r²SCAN predicts that Sr4ScAl3O10 in Pnc2 has a magnetic moment per atom of 0.0 μB/atom.
r²SCAN gives half-Heusler LuNiSb in F-43m a magnetic moment per atom of 0.0 μB/atom.
r2SCAN+rVV10 predicts that Yb2SbH in No. 129 has a magnetic moment per atom of 0.0 μB/atom.
r2SCAN+rVV10 gives TlBi2CuSe4 in No. 160 a magnetic moment per atom of 0.0 μB/atom.